baddeleyite (zirconia), pair made of Nb on the Zr site and an O monovacancy (Nb_Zr–V_O), charge 0, spin 1/2, on the O site with 4 Zr at a mean 2.21 Å, about C1 symmetry, nucleus: Zr with 7 O at 2.05 to 2.27 Å, 3.57 Å from the atom with the most spin; HSE (remark: hardly checked against measurements for such a metal; the isotropic part lacks core polarization); ⁹¹Zr dipolar hyperfine term T (A∥ = a_iso + 2T): -0.41 MHz
otherwise bare GaN(10-10), reaction NH3(g) + CH3* → NH2* + CH4(g) (exchange with a surface group; the molecule's H atom bonds to the surface group's C atom, and the rest of the molecule stays on the surface) at a surface Sc atom next to N, a neighbouring N bears H, 1.32 nm² cell; HSE06-D3(BJ)//r2SCAN+rVV10 (remark: not checked against measurements); adsorption energy before reaction (negative if bound): -1.73 eV; energy change on going from the separated reactants to the separated products: -1.86 eV; ΔE_rxn from the separated reactants to the adsorbed products, prior to desorption: -2.23 eV; desorption energy of the gaseous product: 0.37 eV
dicobalt hexacarbonyl tert-butylacetylene adsorbed on bare TiN(111), ending in Ti, coverage 0.68 per nm², intact; r2SCAN+rVV10 (remark: partly dissociated, with a bond stretched by over 18%; may include a change of the slab's magnetic state; the slab's magnetism is unchecked; the slab's magnetism is probably much exaggerated; at best metastable, as a reacted form is lower in r2SCAN+rVV10); largest Co-Co bond length change upon adsorption: 0.192 Å
monoclinic gallium oxide, pair made of Mg on the Ga site and Si on the Ga site (Mg_Ga–Si_Ga), charge +1, spin 1/2, on the Ga site with 4 O at a mean 1.84 Å and the Ga site with 6 O at a mean 2.00 Å, about C1 symmetry, nucleus: O with 3 Ga at 1.85 to 1.94 Å, 2.72 Å from the atom with the most spin; HSE; p contribution to the site's PAW-sphere spin magnetisation: 0.039 electrons
interstitial H in non-crystalline In-Ge oxide of metal ratio In:Ge = 5:1; HSE (remark: a learned potential made the glass; the activation energy is too high, to judge by measurements on In-Ga-Zn oxides); σEm,LR over samples, from the deepest site, q = +1: 0.17 eV
Al–N bond cleavage in Al(OH)2(H2O)-NHAl(OH)2(H2O) (a cluster model of AlN) by H3PO4 in aqueous solution, 3 further explicit waters, etchant at 1 mol/L, a path on which the metal first binds the new group; PBE0-D3(BJ)/SMD//B3LYP-D4 (remark: this method missed its lab check; includes the metal's uptake of water; the metal may hold too few waters; forms with a further bridge, which can be much lower, were left out); Gibbs energy of activation Δ‡G for TS1 measured from the isolated reactants (formation of the Al-O bond, 25 °C): -6.2 kJ/mol
α-Al2O3 (space group R-3c), V on Al's site, neutral, 2 unpaired electrons, 1e20 defects/cm³, averaged over directions; HSE06 (partly with r2SCAN force constants) + T-matrix and Boltzmann transport (remark: the same calculation in r2SCAN missed its lab check; leaves out scattering by the defect's spin or reorientation); κL (300 K, defect mass perturbation only): 35.2 W/(m·K); LTC at 300 K with the defect modelled solely by changes in interatomic force constants: 36.1 W/(m·K)
Ti(CH3)Cl3* → Ti(CH3)Cl2* + Cl* on Ti-precovered, Al-terminated Al3Ti(110) (17.9 Ti/nm²), 1.4 nm² cell; optB88-vdW//rev-vdW-DF2 (remark: the same calculation in rev-vdW-DF2 missed its lab check on clean surfaces' barriers; the surface itself rearranges; the program warned about an electronic state; the clean surface was searched harder than the layer); ΔΔE_TS (covered − clean, each vs. gas phase): -4.55 eV
tetragonal germanium dioxide, Cd on the Ge site (Cd_Ge), net spin 1 μB at charge -1 and 0 μB at charge -2; HISS (remark: such values missed their lab check); vertical transition energy for radiative electron capture, initial charge state -1: 2.42 eV; vertical optical transition energy for electron ionization at q = -2: 4.10 eV; classical (Franck-Condon) emission energy for radiative hole capture at charge -2: 0.94 eV; E_abs for hole photoemission to the valence band from q = -1 (vertical): 2.61 eV
reaction Rh(acac)(CO)2(g) → Rh(s) + CH2C(OH)CHCO(g) + 1/2 C2H2(g) + 2 CO(g) + H2(g), acac: acetylacetonate; rev-vdW-DF2 (remark: this method missed its lab check, putting depositions too far uphill); ΔE_elec of reaction: 5.05 eV; reaction free energy at 200 °C with each gas at 1 bar: 2.16 eV; reaction free energy at 300 °C with each gas at 1 bar: 1.65 eV; reaction free energy at 400 °C with each gas at 1 bar: 1.14 eV
Ga-on-As defect near the interface of Al2O3 on an As-terminated GaAs(001) substrate, 9.4 Å into the GaAs from interface 2, the lower As-terminated (001) face of GaAs against Al2O3, at a site bonded to 4 Ga; r²SCAN (remark: one site in one model; not converged with the cell's size; the same calculation in HSE06 missed its lab check); defect transition level (0/-1) above EV of GaAs: 0.17 eV; defect transition level (-1/-2) above EV of GaAs: 0.52 eV
diffusion of the pair of substitutional Ge and a vacancy on Al sites along the coincidence interface of Al3Sc(111) with O-terminated α-quartz SiO2(0001), matched at 3:4 surface cells, rotated by 30°, SiO2 strained by 1.7% and 1.7%; GGA-PBEsol (remark: the same calculation in r2SCAN missed its lab check; an idealized interface; a lower structure may exist); ΔE_seg (reference: same defect in bulk Al3Sc, negative = segregation favored): -1.92 eV